## Ti6WAl3 (space group P21/m, No. 11)
r²SCAN results
electrons per atom (filled shells, Ti 3d): 2.9
band centre from the Fermi level (filled shells, Ti 3d): -1.44 eV
electrons per atom (filled shells, W 5d): 5.2
band centre from the Fermi level (filled shells, W 5d): -1.78 eV
electrons per atom (filled shells, Al 3p): 2.5
band centre from the Fermi level (filled shells, Al 3p): -2.60 eV

## Na3PaPu2Te6 (space group C2/m, No. 12)
r2SCAN+rVV10 results
electrons per atom (filled shells, Pa 6d): 2.5
electrons per atom (filled shells, Pa 5f): 1.9
band centre from the Fermi level (filled shells, Pa 5f): -1.09 eV
electrons per atom (filled shells, Pu 6d): 1.9
electrons per atom (filled shells, Pu 5f): 5.5
band centre from the Fermi level (filled shells, Pu 5f): -0.91 eV

## RhPd3Sb2 (space group C2/m, No. 12)
r²SCAN results
electrons per atom (filled shells, Sb 5p): 3.1
band centre from the Fermi level (filled shells, Sb 5p): -4.44 eV

## HfFeCoB2 (space group I-4m2, No. 119)
r²SCAN results
electrons per atom (filled shells, B 2p): 2.7
band centre from the Fermi level (filled shells, B 2p): -4.13 eV

## Cs2CuAuBr2Cl4 (space group I4/mmm, No. 139)
r2SCAN+rVV10 results
electrons per atom (filled shells, Br 4p): 5.6
band centre from the valence band top (filled shells, Br 4p): -2.18 eV
electrons per atom (filled shells, Cl 3p): 5.5
band centre from the valence band top (filled shells, Cl 3p): -2.96 eV

## Sc3OsC4 (space group Immm)
r²SCAN results
electrons per atom (filled shells, Sc 3d): 1.8
band centre from the Fermi level (filled shells, Sc 3d): -3.32 eV
electrons per atom (filled shells, Os 5d): 6.8
band centre from the Fermi level (filled shells, Os 5d): -3.31 eV
electrons per atom (filled shells, C 2p): 3.3
band centre from the Fermi level (filled shells, C 2p): -4.81 eV

## Sc4Sb2AsS (space group P2/m, No. 10)
r²SCAN results
electrons per atom (filled shells, Sc 3d): 1.8
band centre from the Fermi level (filled shells, Sc 3d): -2.87 eV
electrons per atom (filled shells, Sb 5s): 1.6
band centre from the Fermi level (filled shells, Sb 5s): -9.74 eV
electrons per atom (filled shells, Sb 5p): 4.0
band centre from the Fermi level (filled shells, Sb 5p): -2.82 eV

## RhAu2In2Bi2 (space group C2/m, No. 12)
r²SCAN results
electrons per atom (filled shells, Rh 4d): 8.5
band centre from the Fermi level (filled shells, Rh 4d): -2.22 eV
electrons per atom (filled shells, Au 5d): 9.6
band centre from the Fermi level (filled shells, Au 5d): -4.83 eV
electrons per atom (filled shells, In 5s): 1.4
band centre from the Fermi level (filled shells, In 5s): -5.39 eV